Formula; Space group; System; Theory; Theoretical E_gap [eV]
Ru2IrNi2Al5; P4mm; -1.5% [100] uniaxial strain; DFT-r2SCAN; 0.00